Task: estimate the LAK on r2SCAN geometries result for an O atom (bonded to 1 In, 1 Ga and 1 Zn; 3.03 Å from the defect) at an O vacancy holding two H (charge 0; as two H on metals; the missing O was bonded to 1 In, 1 Ga and 1 Zn; nearest metals Zn at 2.6 Å, In at 2.6 Å, Ga at 2.7 Å, Zn at 2.9 Å and Zn at 3.2 Å) in amorphous InGaZnO4 of low density (5.53 g/cm³) (remark: such values missed their lab check; a learned potential made the glass).
Answer: C_Q(¹⁷O) 4.85 MHz